First-principles data

When TiBr₄/Al(CH₃)₃/H₂ thermal ALD of Al₃Ti (dosed in that order) on Al-terminated Al₃Ti(110) (doses: 10 Pa for 2 s then 100 Pa for 10 s then 100 Pa for 10 s, with 5 s purges) is calculated with a mean-field microkinetic model on RPBE//rev-vdW-DF2 (worse than guessing on published processes) (remark: this model missed its lab check; saturation is unsure, as dense layers rebuild the surface; etching, with solid C favoured; that may be false, as this functional puts deposition too far uphill; the amount may depend on the film's assumed reach; the co-reactant alone keeps depositing its own metal), the net growth per cycle (GPC) of Al at 300 °C is -11 atoms/nm², the net growth per cycle (GPC) of Ti at 300 °C is -3.8 atoms/nm², the net growth per cycle (GPC) of Al at 400 °C is -11 atoms/nm² and the net growth per cycle (GPC) of Ti at 400 °C is -3.6 atoms/nm².
We ran a mean-field microkinetic model on RPBE//rev-vdW-DF2 (worse than guessing on published processes) on an ABC-type thermal ALD process (A = Ti(CH₃CH(CH₃)O)4, B = Al(CH₃)₃, C = H₂) for TiAl on Al-terminated γ-TiAl(110) (doses: 10 Pa for 2 s then 100 Pa for 10 s then 100 Pa for 10 s, with 5 s purges) (remark: this model missed its lab check; the model has no sink for the precursor's carbon, so any that stays limits growth; saturation is unsure, as dense layers rebuild the surface; no growth of TiAl, with solid TiC favoured; that may be false, as this functional puts deposition too far uphill; not yet steady) and found that its net growth per cycle (GPC) of Al at 200 °C is 0.046 atoms/nm² and its net growth per cycle (GPC) of Ti at 200 °C is 0.00 atoms/nm².
When thermal ALD of NiAl on Al/Ni-terminated NiAl(110) from Ni(EtCp)2, then Al(CH3)3 (doses: 10 Pa for 2 s then 100 Pa for 10 s, with 5 s purges) is calculated with a mean-field microkinetic model on optB88-vdW//rev-vdW-DF2 (worse than guessing on published processes) (remark: this model missed its lab check; growth from the precursor alone may be false; the model has no sink for the precursor's carbon, so any that stays limits growth; no growth of NiAl, with solid C favoured; that may be false, as this functional puts deposition too far uphill; not yet steady), the net growth per cycle (GPC) of Al at 200 °C is 0.016 atoms/nm², the net growth per cycle (GPC) of Ni at 200 °C is 0.0097 atoms/nm², the net growth per cycle (GPC) of Al at 300 °C is 0.016 atoms/nm² and the net growth per cycle (GPC) of Ni at 300 °C is 0.00 atoms/nm².
We ran a mean-field microkinetic model on rev-vdW-DF2 (worse than guessing on published processes) on the CoAl film grown by thermal ALD from successive CoH(PF₃)₄, AlCl₃ and H₂ exposures, in that order, on Al/Co-terminated CoAl(110) (doses: 10 Pa for 2 s then 100 Pa for 10 s then 100 Pa for 10 s, with 5 s purges) (remark: this model missed its lab check; growth from the precursor alone may be false; no growth of CoAl, with solid AlF3 favoured; that may be false, as this functional puts deposition too far uphill; not yet steady) and found that its net growth per cycle (GPC) of Al at 100 °C is -0.0056 atoms/nm² and its net growth per cycle (GPC) of Co at 100 °C is 0.00 atoms/nm².
When thermal ALD of IrAl on Al/Ir-terminated IrAl(110) from Ir(C2H4)2Cp, then AlI3, then H2 (doses: 10 Pa for 2 s then 100 Pa for 10 s then 100 Pa for 10 s, with 5 s purges) is calculated with a mean-field microkinetic model on RPBE//rev-vdW-DF2 (worse than guessing on published processes) (remark: this model missed its lab check; the model has no sink for the precursor's carbon, so any that stays limits growth; no growth of IrAl; that may be false, as this functional puts deposition too far uphill), the net growth per cycle (GPC) of Al at 100 °C is 0.00 atoms/nm², the net growth per cycle (GPC) of Ir at 100 °C is 0.00 atoms/nm², the net growth per cycle (GPC) of Al at 200 °C is 0.00 atoms/nm², the net growth per cycle (GPC) of Ir at 200 °C is 0.00 atoms/nm², the net growth per cycle (GPC) of Al at 300 °C is 0.00 atoms/nm² and the net growth per cycle (GPC) of Ir at 300 °C is 0.00 atoms/nm².
We ran a mean-field microkinetic model on RPBE//rev-vdW-DF2 (worse than guessing on published processes) on Al₃Sc thermal ALD on Al/Sc-terminated Al₃Sc(111) using sequential ScCl₃, Al(N(CH₃)₂)3 and H₂ pulses (doses: 10 Pa for 2 s then 100 Pa for 10 s then 100 Pa for 10 s, with 5 s purges) (remark: this model missed its lab check; saturation is unsure, as dense layers rebuild the surface; no growth of Al3Sc; that may be false, as this functional puts deposition too far uphill) and found that its net growth per cycle (GPC) of Al at 100 °C is 0.00 atoms/nm², its net growth per cycle (GPC) of Sc at 100 °C is 0.00 atoms/nm², its net growth per cycle (GPC) of Al at 200 °C is 0.00 atoms/nm², its net growth per cycle (GPC) of Sc at 200 °C is 0.00 atoms/nm², its net growth per cycle (GPC) of Al at 300 °C is 0.022 atoms/nm² and its net growth per cycle (GPC) of Sc at 300 °C is 0.0073 atoms/nm².
We ran a mean-field microkinetic model on r2SCAN+rVV10//rev-vdW-DF2 (worse than guessing on published processes) on thermal ALD of RuAl on Al-terminated RuAl(100) from RuH2(PF3)4, then AlH3(N(CH3)3) (doses: 10 Pa for 2 s then 100 Pa for 10 s, with 5 s purges) (remark: this model missed its lab check; growth from the precursor alone may be false; some by-products' volatility is assumed; no growth of RuAl, with solid RuP favoured; that may be false, as this functional puts deposition too far uphill; not yet steady) and found that its net growth per cycle (GPC) of Al at 100 °C is 0.00 atoms/nm² and its net growth per cycle (GPC) of Ru at 100 °C is 0.00 atoms/nm².
When thermal ALD of CuAl2 on Al-terminated θ-CuAl2(001) from Cu(P(CH3)3)Cp, then Al(CH3)3, then H2 (doses: 10 Pa for 2 s then 100 Pa for 10 s then 100 Pa for 10 s, with 5 s purges) is calculated with a mean-field microkinetic model on rev-vdW-DF2 (worse than guessing on published processes) (remark: this model missed its lab check; the precursor already loosens a ligand as it lands; the model has no sink for the precursor's carbon, so any that stays limits growth; saturation is unsure, as dense layers rebuild the surface; growth, off the film's composition, with solid C favoured; the amount may depend on the film's assumed reach; the co-reactant alone keeps depositing its own metal), the net growth per cycle (GPC) of Al at 400 °C is 8.1 atoms/nm² and the net growth per cycle (GPC) of Cu at 400 °C is 8.6 atoms/nm².
We ran a mean-field microkinetic model on RPBE//rev-vdW-DF2 (worse than guessing on published processes) on Ta(CH₃O)₅/Al(CH₃)₂Cl/H₂ thermal ALD of Al₃Ta (dosed in that order) on Al-terminated Al₃Ta(110) (doses: 10 Pa for 2 s then 100 Pa for 10 s then 100 Pa for 10 s, with 5 s purges) (remark: this model missed its lab check; the model has no sink for the precursor's carbon, so any that stays limits growth; saturation is unsure, as dense layers rebuild the surface; no growth of Al3Ta, with solid Al2O3 favoured; that may be false, as this functional puts deposition too far uphill; not yet steady) and found that its net growth per cycle (GPC) of Al at 200 °C is 0.023 atoms/nm² and its net growth per cycle (GPC) of Ta at 200 °C is 0.046 atoms/nm².
We ran a mean-field microkinetic model on RPBE//rev-vdW-DF2 (worse than guessing on published processes) on thermal ALD of RhAl on Al/Rh-terminated RhAl(110) from [RhCl(PF3)2]2, then Al(C2H5)3 (doses: 10 Pa for 2 s then 100 Pa for 10 s, with 5 s purges) (remark: this model missed its lab check; growth from the precursor alone may be false; self-limited growth, off the film's composition, with solid C favoured; not yet steady) and found that its net growth per cycle (GPC) of Al at 100 °C is 0.00 atoms/nm² and its net growth per cycle (GPC) of Rh at 100 °C is 0.21 atoms/nm².